MgZnCl₄ in Pc, #7 / PBEsol / energy of mixing from ZnCl2 and MgCl2 in the Pna21 structure: 1.099 meV/atom
MgZn3Cl8 in P1 / HSEsol (remark: doubtful: it includes the strain energy of another functional's geometry) / energy of mixing from ZnCl2 and MgCl2 in the Pna21 structure: 0.387 meV/atom